Computed values

When the (11$\bar{2}$0) surface plane of Cr1 K1 Se1 Te1 (space group No. 160) (3.9 Å film) is calculated with r²SCAN+rVV10 (remark: doubtful: it includes the strain energy of another functional's geometry), the specific surface energy is 0.45 J/m².

When intermetallic TaMnCo$_{2}$ (space group No. 225) is calculated with hybrid DFT (HSE06), the net magnetization is 1.51 μB per atom.

We ran mBEEF on Hf substituting for Ta (site 3 of 3) in TiTaC2 (space group P4mm) (1 in 12) and found that its electronic density of states near the Fermi level (within about 0.4 eV) is 0.268 states/eV per atom.

We ran HSE06+D3(BJ) on the neutral N vacancy (next to 1 Al and 3 Ga) in ordered Al$_{0.5}$Ga$_{0.5}$N (space group No. 156) (32-atom cell) (remark: doubtful) and found that its total magnetic moment per cell is 0.500 μB and its maximum spin magnetic moment on a single atom is 0.077 μB.

We ran hybrid DFT (HSE06) on the (0001) surface of Co3Ga4 (space group R-3m) (12.8 Å film) and found that its electron work function is 4.54 eV.

When a substitutional P impurity at the Se site (site 1 of 2) in ordered ZnS$_{0.2}$Se$_{0.4}$Te$_{0.4}$ (space group No. 8) (1 in 6) is calculated with DFT (r2SCAN), the lattice constant a is 13.58 Å, the lattice parameter b is 4.034 Å, the unit-cell parameter c is 10.04 Å, the mean dopant–neighbour distance over the 4 closest atoms is 2.308 Å and the relative change in volume per atom is -1.080 %.

When ordered Ga$_{0.5}$Al$_{0.5}$Bi (space group No. 160) is calculated with PET-MAD-S 1.6 (machine-learned potential), the formation energy per atom is -0.01 eV per atom.

We ran MACE-MPA-0+D3(BJ) (machine-learned potential) on the (010) surface plane of Al3 As2 P1 (space group No. 44) (6.0 Å film) and found that its specific surface energy is 0.89 J/m².